Computed values

When spinel ZnIn2O4 (Fd-3m) is calculated with r2SCAN0, the magnetic moment is 0.0 μ_B/atom. We ran r²SCAN on rock-salt cerium arsenide (remark: the magnetic order is undecided) and found that its magnetic moment is 0.0 μ_B/atom.